DFT results

Within CCSD(T)//ωB97X-D3(BJ), the gas-phase dissociative ionization e⁻ + AlPhCl2 → AlCl2⁺ + Ph + 2 e⁻ (remark: not checked against measurements) is found to have a thermochemical threshold energy at 0 K of 11.91 eV.
An O atom (bonded to 1 In and 2 Ga; 2.65 Å from the defect) at an O vacancy holding two H (charge 0; as two H on metals; the missing O was bonded to 1 In and 2 Ga; nearest metals Ga at 1.8 Å, In at 2.1 Å, Ga at 2.5 Å, Zn at 3.3 Å and Ga at 3.4 Å) in amorphous In-Ga-Zn oxide (In:Ga:Zn = 2:3:1) was studied in HSE06 on r2SCAN geometries (remark: such values missed their lab check; a learned potential made the glass), where its quadrupole coupling C_Q of ¹⁷O equals 4.98 MHz.
gaseous CH3C(O)NCH2 (10 Pa in 100 Pa N₂) was studied in unimolecular rate theory on r2SCAN-D4//PBE0-D3(BJ) (remark: the same calculation in ωB97M-V missed its lab check on main-group rates; faster routes may be missing), where its log10 of an upper bound on the total one-step unimolecular decomposition rate in s⁻¹ (100 °C) equals -15.6, its log10 of an upper bound on the total one-step unimolecular decomposition rate in s⁻¹ (200 °C) equals -8.6, its log10 of an upper bound on the total one-step unimolecular decomposition rate in s⁻¹ (300 °C) equals -4.3, its log10 of an upper bound on the total one-step unimolecular decomposition rate in s⁻¹ (400 °C) equals -1.5 and its temperature at which an upper bound on the total one-step unimolecular decomposition rate reaches 0.01 s⁻¹ equals 380 °C.
An O atom (bonded to 3 In at 2.05 to 2.08 Å) in amorphous In-Ga-Zn oxide (In:Ga:Zn = 4:1:1) (defect-free, quenched sample 1) was studied in r²SCAN (remark: such values missed their lab check; a learned potential made the glass), where its quadrupole coupling C_Q of ¹⁷O equals 6.51 MHz and its field-gradient asymmetry η equals 0.19.
The reaction SiHCl(g) → SiHCl* (addition to dangling bonds; the Si atom bridges the two sites) at two neighbouring top atoms (bare C and bare C) on 4H-SiC (0001̄) surface with the remaining sites H-covered (surface supercell of 0.98 nm²) was studied in ωB97M-V//r2SCAN+rVV10 (remark: r2SCAN+rVV10 missed its lab check on barriers; a spin crossing wasn't calculated; the saddle may be that of another motion), where its activation barrier (from the adsorbed state) equals 0.04 eV, its transition-state energy (relative to the separated reactants) equals -3.00 eV and its reverse barrier equals 2.05 eV.
the reaction Me-amd* → CH3CNCH3* + CH3N* on Si-terminated MnP-type RhSi(011) (axes b < a < c) (Me-amd: N,N'-dimethylacetamidinate) was studied in rev-vdW-DF2, where its N-C distance in the transition state (breaking bond) equals 2.10 Å, its magnitude of the transition state's imaginary frequency (rigid slab) equals 225 cm-1, its net Bader charge on the adsorbate in the transition state equals -1.50 e and its zero-point correction to the forward barrier equals -0.11 eV.
the reaction Sc(acac)2* + H* → Sc(acac)* + Hacac* on Sc/Si-terminated ScSi(010) (axes c < a < b) (Hacac: acetylacetone (enol), acac: acetylacetonate) was studied in RPBE//rev-vdW-DF2 (remark: the program warned about an electronic state; the saddle is only one stage's, and another may be higher; DFT didn't follow the whole path), where its activation barrier from the separately adsorbed reactants equals 3.47 eV.
Within RPBE on rescaled r2SCAN geometries, Cl bound to the Ru vacancy in AlRu (space group #221) (Cl adjacent to 8 Al and 3 Ru) (remark: not checked against measurements) is found to have a binding energy of interstitial Cl to the vacancy (positive if they attract, without zero-point energy) of 3.45 eV and a binding energy of interstitial Cl to the vacancy (positive if they attract, with zero-point energy from r2SCAN) of 3.50 eV.
the gas-phase dissociation GeMe(CF3) → GeMe + CF3 was studied in B2GP-PLYP-D3(BJ)//ωB97X-D3(BJ) (remark: not checked against measurements), where its bond dissociation energy at 0 K equals 2.76 eV.
Within optB88-vdW//rev-vdW-DF2, HN(CH₃)₂* → CH₃NHCH₂* + H* on Ir(111) (remark: not checked against measurements) is found to have a reaction energy (each species adsorbed separately) of -0.20 eV.
Within optB86b-vdW, a 0°-aligned WS₂ bilayer undergoing interlayer slip from AbA-BcB to AbA-CaC stacking (out-of-plane pressure of 4 GPa, stacking labeled bottom to top, anions in uppercase) (remark: the same calculation in r2SCAN+rVV10 missed its lab check; sensitive to the choice of valence shells) is found to have a width of a shear domain wall (Frenkel-Kontorova model) of 2.70 nm.
SiBr₃N(CH₃)₂/t-WSi₂(112) (Si-terminated) was studied in rev-vdW-DF2, where its zero-point energy change on adsorption equals 0.03 eV, its net Bader charge on the adsorbate equals -0.03 e, its work function change on adsorption (one adsorbate per 1.24 nm²) equals -0.76 eV and its highest harmonic wavenumber of the adsorbate equals 3036 cm-1.